DFT results

## NdNiPdAl$_3$ (P6$_3$/mmc, No. 194)
DFT (PBE) results
largest on-site spin moment: 3.195 Bohr magnetons